Computed values

With r²SCAN, we obtain for LaBa2F6 in Immm, orthorhombic a one-dimensional r.m.s. amplitude of vibration of barium atoms at 0 K of 0.038 angstrom, a one-dimensional r.m.s. amplitude of vibration of lanthanum atoms at 0 K of 0.036 angstrom and a one-dimensional r.m.s. amplitude of vibration of fluorine atoms at 0 K of 0.067 angstrom.
Calculations on hexagonal potassium hexafluorosilicate in P6_3mc, hexagonal with r²SCAN yield a one-dimensional r.m.s. amplitude of vibration of potassium atoms at 0 K of 0.062 angstrom, a one-dimensional r.m.s. amplitude of vibration of silicon atoms at 0 K of 0.048 angstrom and a one-dimensional r.m.s. amplitude of vibration of fluorine atoms at 0 K of 0.068 angstrom.
With r²SCAN, we obtain for AlRuFeNb in F-43m, cubic a one-dimensional r.m.s. amplitude of vibration of niobium atoms at 0 K of 0.031 angstrom, a one-dimensional r.m.s. amplitude of vibration of iron atoms at 0 K of 0.037 angstrom, a one-dimensional r.m.s. amplitude of vibration of ruthenium atoms at 0 K of 0.030 angstrom and a one-dimensional r.m.s. amplitude of vibration of aluminum atoms at 0 K of 0.046 angstrom.
With r²SCAN, we obtain for half-Heusler lithium zinc phosphide a one-dimensional r.m.s. amplitude of vibration of lithium atoms at 0 K of 0.085 angstrom, a one-dimensional r.m.s. amplitude of vibration of zinc atoms at 0 K of 0.046 angstrom and a one-dimensional r.m.s. amplitude of vibration of phosphorus atoms at 0 K of 0.048 angstrom.
With r2SCAN+rVV10, we obtain for Zr2HfS6 in C2/m, monoclinic a one-dimensional r.m.s. amplitude of vibration of hafnium atoms at 0 K of 0.035 angstrom, a one-dimensional r.m.s. amplitude of vibration of zirconium atoms at 0 K of 0.041 angstrom and a one-dimensional r.m.s. amplitude of vibration of sulfur atoms at 0 K of 0.049 angstrom.
Calculations on BeZnSe2 in Pmn2_1, orthorhombic with r²SCAN yield a one-dimensional r.m.s. amplitude of vibration of zinc atoms at 0 K of 0.047 angstrom, a one-dimensional r.m.s. amplitude of vibration of beryllium atoms at 0 K of 0.069 angstrom and a one-dimensional r.m.s. amplitude of vibration of selenium atoms at 0 K of 0.040 angstrom.
Calculations on ZnFeTiP3O12 in R3c, rhombohedral with r2SCAN+U yield a one-dimensional r.m.s. amplitude of vibration of zinc atoms at 0 K of 0.050 angstrom, a one-dimensional r.m.s. amplitude of vibration of iron atoms at 0 K of 0.039 angstrom, a one-dimensional r.m.s. amplitude of vibration of titanium atoms at 0 K of 0.038 angstrom, a one-dimensional r.m.s. amplitude of vibration of phosphorus atoms at 0 K of 0.039 angstrom and a one-dimensional r.m.s. amplitude of vibration of oxygen atoms at 0 K of 0.059 angstrom.
Calculations on ScWF6 in R-3 with r2SCAN+U yield a one-dimensional r.m.s. amplitude of vibration of scandium atoms at 0 K of 0.042 angstrom, a one-dimensional r.m.s. amplitude of vibration of tungsten atoms at 0 K of 0.031 angstrom and a one-dimensional r.m.s. amplitude of vibration of fluorine atoms at 0 K of 0.068 angstrom.